Within DFT-r2SCAN, Pd5La3Ge (Imma, orthorhombic) is found to have a lanthanum 5d density of states at the Fermi energy per eV per lanthanum atom of 0.61, a lanthanum 4f density of states at the Fermi energy per eV per lanthanum atom of 0.058, a palladium 4d density of states at the Fermi energy per eV per palladium atom of 0.13, a germanium 4s density of states at the Fermi energy per eV per germanium atom of 0.045 and a germanium 4p density of states at the Fermi energy per eV per germanium atom of 0.43.
Within r2SCAN+rVV10, EuSrBr2F2 (P4mm, tetragonal) is found to have an electron effective mass of 0.56 m₀.
Within DFT-r2SCAN, Rh3SrGe2 (P6/mmm, hexagonal) is found to have an average Bader volume per Sr atom of 17.8 Å3, an average Bader volume per Rh atom of 19.5 Å3 and an average Bader volume per Ge atom of 14.7 Å3.
Within DFT-r2SCAN, CsCdRhF6 (Imma) is found to have a m_e* along a of 0.70 m₀, an electron effective mass along c of 18 m₀ and an electron m* (∥ b) of 21 m₀.